Calculated properties

| Compound | Space group | System | Theory | Result |
|---|---|---|---|---|
| diyttrium carbide (Y$_2$C) | - | (10-11) film, with a thickness of about 9 Å | PBEsol | density of states within about 0.2 eV of the Fermi level 1.039 states/eV per atom |
| Sr4RuFeO8 | Cmmm | neutral O interstitial, 28-atom cell | r2SCAN | largest shift of a host atom 0.348 Å |
| ZrTi$_2$SnS$_8$ | P3m1 | - | r2SCAN+D3(BJ) | lattice constant a 3.546 Å; lattice constant c 23.44 Å |
| Pb4SnTe5 | I4/mmm | (001) surface, 16.0 Å film | HSEsol | electron affinity 3.71 eV |
| RhSn$_2$ | I4/mcm | - | LDA | density of states within about 0.4 eV of the Fermi level 0.413 states/eV per atom |
| Fe$_5$Si | P4/mmm | - | PBEsol+DMFT | largest lasting moment of a d shell in the paramagnet 2.189 μB; largest instantaneous moment of a d shell 2.546 μB |
| Sc$_4$PdGa$_3$ | Pmm2 | V$_\text{Pd}^{0}$ defect, cell size N$_{atoms}$ = 32 | HSE06 | density of states within about 0.4 eV of the Fermi level 0.565 states/eV per atom |
| Ca$_8$SnPbO$_{10}$ | P4 | - | HSE06 | computed band gap 3.09 eV |